At the r2SCAN molecular dynamics level, the recoil ejection of Al from the surface of surface obtained by adding 0.8 F atoms per nm² to bare Al(100) (kick along the outward normal to the Al atom, which has 8 Al-Al and 1 Al-F bonds to the surface and lies 1.16 Å below the highest atom, 1.27 nm² cell at 0 K, one trajectory after a recoil of 4.996 eV) shows an outward normal displacement of Al at t = 9 fs of 0.52 Å, an outward normal displacement of Al at t = 19.08 fs of 1.05 Å, an outward normal displacement of Al at t = 29.83 fs of 1.56 Å, an outward normal displacement of Al at t = 41.45 fs of 2.07 Å, an outward normal displacement of Al at t = 51.93 fs of 2.50 Å and an outward normal displacement of Al at t = 65.77 fs of 3.01 Å.